Task: estimate the DFT-r2SCAN result for RbBa₁₁Th₄Au₂₄Zn₈ in P6/mmm.
Answer: E_f -0.68 eV atom⁻¹

Task: estimate the DFT-r2SCAN result for KNa₂Li₆Sb₃ in Immm.
Answer: E_f -0.67 eV atom⁻¹

Task: estimate the DFT-r2SCAN result for Ba3Ga2WO9 in P-3m1.
Answer: E_f -2.67 eV atom⁻¹

Task: estimate the DFT-r2SCAN result for TiTaWGa in P4/nmm.
Answer: E_f -0.14 eV atom⁻¹

Q: What does r²SCAN+rVV10 give for Be₃TeSe₂ in P6₁?
A: The E_f is -0.74 eV atom⁻¹.

Task: estimate the r²SCAN+rVV10 result for BiMgSbO₆ in P321.
Answer: E_f -1.72 eV atom⁻¹

Q: What does r²SCAN+U give for TiV9O25 in P1?
A: The E_f is -2.32 eV atom⁻¹.

Task: estimate the DFT-r2SCAN result for NaRh5P3 in Cmcm.
Answer: E_f -0.60 eV atom⁻¹

Task: estimate the DFT-r2SCAN result for ThZr₂N in Cmmm.
Answer: E_f -0.96 eV atom⁻¹

Task: estimate the DFT-HSE06 result for La₃Y₂Al₃O₁₂ in Ia3̄d.
Answer: E_f -3.48 eV atom⁻¹

Q: What does DFT-r2SCAN give for TiMo2In2C2 in P63/mmc?
A: The E_f is -0.36 eV atom⁻¹.

Task: estimate the r²SCANh result for La₈PdTa₆MoO₃₂ in P1.
Answer: E_f -3.26 eV atom⁻¹

Task: estimate the r²SCAN+rVV10 result for K₂B₃C₂N in C2.
Answer: E_f -0.36 eV atom⁻¹

Q: What does DFT-r2SCAN give for KSc₃O₄ in R3̄m?
A: The E_f is -3.06 eV atom⁻¹.

Q: What does DFT-r2SCAN give for LiHf₂N₃ in C2/m?
A: The E_f is -1.74 eV atom⁻¹.

Q: What does DFT-r2SCAN give for Sr₂PtTiO₆ in P2₁/c?
A: The E_f is -2.60 eV atom⁻¹.